A neutral vacancy on the tantalum sublattice (VTa) in trigonal TiTaAlC (space group P-3m1) (32-atom cell, from the pure elements) was studied in r2SCAN (remark: doubtful: it includes the strain energy of another functional's geometry), where its defect formation energy equals 3.9 eV.
Within PBEsol, a neutral vacancy on the carbon sublattice (VC) (site 1 of 3) in rhombohedral Zr2W2C3 (space group R3m) (28-atom cell, from the pure elements) is found to have a defect formation energy of 1.8 eV.
A neutral vacancy on the zirconium sublattice (VZr) in trigonal ordered Zr0.5Ti0.5S2 (space group P-3m1) (24-atom cell, from the pure elements) was studied in PBE+D3(BJ), where its defect formation energy equals 8.9 eV.
The neutral zirconium self-interstitial (Zr_i) in alpha-Zr (space group P63/mmc) (36-atom cell, from the pure elements) was studied in MEAM (force field), where its defect formation energy equals 5.6 eV.
Within PET-MAD-S 1.6 (machine-learned potential), a neutral vacancy on the tungsten sublattice (VW) (site 1 of 2) in trigonal ordered W0.5Mo0.5N (space group P3m1) (32-atom cell, from the pure elements) is found to have a defect formation energy of -0.7 eV.
A neutral Ge vacancy in GeSi3O8 (space group P2/m) (72-atom cell, from the pure elements) was studied in PBE, where its defect formation energy equals 10.2 eV.
A neutral vacancy on the sulfur sublattice (VS) (site 2 of 5) in trigonal Hf3S5Se (space group P3m1) (36-atom cell, from the pure elements) was studied in rev-vdW-DF2, where its defect formation energy equals 4.3 eV.
The neutral antimony self-interstitial (Sb_i) in trigonal InGaAlSb3 (space group P3m1) (24-atom cell, from the pure elements) was studied in PET-OMAD-S+D3(BJ) (machine-learned potential), where its defect formation energy equals 1.8 eV.
Neutral antisite germanium on the tin sublattice (GeSn) (site 1 of 2) in monoclinic ordered Sn0.75Ge0.25O2 (space group P2/m) (24-atom cell, from the pure elements) was studied in PBE, where its defect formation energy equals 0.2 eV.
Within PBEsol, the neutral selenium self-interstitial (Se_i) in monoclinic MnSe (space group C2/m) (under +2% of biaxial strain in the (11-20) plane, 36-atom cell, Se-rich) is found to have a defect formation energy of 1.2 eV.
Within MACE-MPA-0 (machine-learned potential), a neutral vacancy on the tellurium sublattice (VTe) (site 3 of 5) in trigonal ordered WS0.75Te1.25 (space group P3m1) (48-atom cell, from the pure elements) (remark: doubtful: it includes the strain energy of another functional's geometry) is found to have a defect formation energy of 1.6 eV.
Within PBEsol, a neutral O vacancy in CsOs2O6 (space group I41/amd) (36-atom cell, from the pure elements) is found to have a defect formation energy of 3.2 eV.